Computed values

a-InGaZnO4 obtained at a quenching rate of 3 K ps⁻¹, O atom (bonded to 1 Ga and 2 Zn; 2.78 Å from the defect) at interstitial H (charge -1; as H on metal; nearest metals Zn at 1.7 Å, In at 2.0 Å, Ga at 2.4 Å, Zn at 3.0 Å and Ga at 3.1 Å) by LAK on r²SCAN geometries (remark: such values missed their lab check; a learned potential made the glass; usually not the lowest form at this charge) → quadrupole coupling C_Q of ¹⁷O 3.47 MHz